Computed values

r2SCAN gives the (100) ordered In0.8Ga0.2As surface [Imm2, orthorhombic] (film 8.6 angstroms in thickness) an ionization potential of 5.17 eV.

B3LYP predicts that the (010) ordered Hf0.25Zr0.75O2 surface [Immm, orthorhombic] (film 10.4 angstroms in thickness) has an ionization potential of 8.17 eV.